Computed values

| Formula | System | Theory | Remark | Free energy rise between the two structures that determine the ωB97M-V barrier (25 °C) [kJ mol⁻¹] |
|---|---|---|---|---|
| the aqueous cleavage of the Ge-N bond of GeF3-NHGe(OH)3 (a cluster model of the oxidised surface of a nitride of Ge) by HF | 3 further explicit waters, etchant at 1 mol/L, associative path | B3LYP-D4/C-PCM | this method missed its lab check | 54.3 |
| the aqueous cleavage of the Ge-O bond of Ge(OH)-OGeOH (a cluster model of GeO) by HCl | 3 further explicit waters, etchant at 1 mol/L, its parts already together, associative path | B3LYP-D4/C-PCM | this method missed its lab check | 18.2 |
| aqueous oxidation of the Si-H bond in SiH₃-H by H₂O₂ with HF | concerted oxidation pathway, 3 extra explicit waters, 1 mol L⁻¹ pre-associated etchant | B3LYP-D4/C-PCM | this method missed its lab check | 130.5 |
| the aqueous cleavage of the Zn-Se bond of Zn(OH)(H2O)2-SeH (a cluster model of ZnSe) by acid hydrolysis with H3O⁺ | 3 further explicit waters, etchant at 1 mol/L, hydrolysis | B3LYP-D4/C-PCM | this method missed its lab check; the metal has fewer neighbors than in many solids, so may react far more easily than its film; the metal may hold too few waters; ωB97M-V's barriers on metals are below measured ones | 62.2 |
| the aqueous cleavage of the Si-O bond of SiF3-OSiH3 (a cluster model of SiO2) by water | 2 further explicit waters, in pure water, associative path | B3LYP-D4/C-PCM | this method missed its lab check | 34.4 |
| the aqueous cleavage of the Si-H bond of Si(GeH3)3-H (a cluster model of SiGe) by water (helped by NH3) | 3 further explicit waters, etchant at 1 mol/L, associative path | B3LYP-D4/C-PCM | this method missed its lab check | 113.5 |
| hydrolysis of the silicon-oxygen (Si-O) bond of the SiO₂ model cluster Si(OSiH₃)₃-OH in water, promoted by ethanoic acid | plus 3 explicit H2O, etchant conc. 1 M, proceeding associatively | B3LYP-D4/C-PCM | this method missed its lab check | 73.7 |
| reaction Si(SiH₃)₃-SiH₃ + NH₂O⁻ (Si-Si cleavage, aqueous, Si cluster model) | plus 3 explicit H2O, etchant conc. 1 M, proceeding associatively | B3LYP-D4/C-PCM | this method missed its lab check | 97.1 |
| cleavage of the Ga–N bond by HCl in water for the GaCl₂(H₂O)-NHGa(OH)₂(H₂O) cluster model of GaN | 1 M pre-complexed etchant, +3 explicit H2O, new metal-ligand bond forms first | B3LYP-D4/C-PCM | this method missed its lab check; the metal has fewer neighbors than in many solids, so may react far more easily than its film; the metal may hold too few waters; ωB97M-V's barriers on metals are below measured ones; forms with a further bridge, which can be much lower, were left out | 71.3 |
| cleavage of the Al–O bond by HCl in water for the AlCl₂(H₂O)-OAl(OH)₂(H₂O) cluster model of Al₂O₃ | 1 M pre-complexed etchant, +3 explicit H2O, new metal-ligand bond forms first | B3LYP-D4/C-PCM | this method missed its lab check; the metal has fewer neighbors than in many solids, so may react far more easily than its film; the metal may hold too few waters; ωB97M-V's barriers on metals are below measured ones; forms with a further bridge, which can be much lower, were left out | 71.2 |
| Si–N bond cleavage in SiF₃-N(CH₃)₂ (a cluster model of SiCN) by HF₂⁻ in aqueous solution | plus 3 explicit H2O, etchant conc. 1 M, proceeding associatively | B3LYP-D4/C-PCM | this method missed its lab check; ωB97M-V's Si-N barriers are far below those from measured etch rates | 65.6 |
| the aqueous cleavage of the Si-H bond of Si-H on the dimer of a nine-atom cage cut from Si(100) and capped with H (a cluster model of silicon) by water (helped by NH3) | 3 further explicit waters, etchant at 1 mol/L, associative path | B3LYP-D4/C-PCM | this method missed its lab check | 117.8 |
| silicon nitride Si-N scission by OH⁻ with N(CH₃)₄⁺ (aqueous, cluster model Si(NH₂)F₂-NHSiH₃) | 3 more waters included explicitly, 1 mol dm⁻³ etchant with its components already associated, proceeds associatively | B3LYP-D4/C-PCM | this method missed its lab check; ωB97M-V's Si-N barriers are far below those from measured etch rates | 58.2 |
| Ti–O bond cleavage in TiF₃-OTi(OH)₃ (a cluster model of TiO₂) by OH⁻ in aqueous solution | 1 M etchant, +3 explicit H2O, hydrolytic cleavage | B3LYP-D4/C-PCM | this method missed its lab check; rough, as its top isn't a saddle; the metal has fewer neighbors than in many solids, so may react far more easily than its film; the metal may hold too few waters; ωB97M-V's barriers on metals are below measured ones; forms with a further bridge, which can be much lower, were left out | 35.2 |
| the aqueous cleavage of the Si-Si bond of Si(SiH3)F2-SiH3 (a cluster model of silicon) by OH⁻ | 6 further explicit waters, etchant at 1 mol/L, associative path | B3LYP-D4/C-PCM | this method missed its lab check; the vibrations don't confirm a saddle | 51.1 |
| aqueous oxidation of the Si-H bond of Si(SiH₃)₂(OH)-H (a cluster model of silicon) by H₂O₂ with HF | 3 additional explicit water molecules, 1 M preassociated etchant, stepwise oxidation | B3LYP-D4/C-PCM | this method missed its lab check | 99.1 |
| the aqueous cleavage of the Si-O bond of Si-OH at a corner of the cage Si4O6, whose other corners bear H (a cluster model of SiO2) by OH⁻ | 3 further explicit waters, etchant at 1 mol/L, associative path | B3LYP-D4/C-PCM | this method missed its lab check | 68.7 |
| the aqueous cleavage of the Si-H bond of Si(OSiH3)2(SiH3)-H (a cluster model of silicon's native oxide) by HF with H3O⁺ | 3 further explicit waters, etchant at 1 mol/L, its parts already together, associative path | B3LYP-D4/C-PCM | this method missed its lab check | 95.8 |
| the aqueous cleavage of the Ti-O bond of Ti(OH)3-OSi(OH)3 (a cluster model of a silicate of Ti) by acid hydrolysis with H3O⁺ | 3 further explicit waters, etchant at 1 mol/L, hydrolysis | B3LYP-D4/C-PCM | this method missed its lab check; the metal has fewer neighbors than in many solids, so may react far more easily than its film; the metal may hold too few waters; ωB97M-V's barriers on metals are below measured ones; forms with a further bridge, which can be much lower, were left out | 29.5 |
| the aqueous cleavage of the In-N bond of InF2(H2O)-NHIn(OH)2(H2O) (a cluster model of InN) by HF with H3O⁺ | 3 further explicit waters, etchant at 1 mol/L, its parts already together, a path on which the metal first binds the new group | B3LYP-D4/C-PCM | this method missed its lab check; the metal has fewer neighbors than in many solids, so may react far more easily than its film; the metal may hold too few waters; ωB97M-V's barriers on metals are below measured ones; forms with a further bridge, which can be much lower, were left out | 81.1 |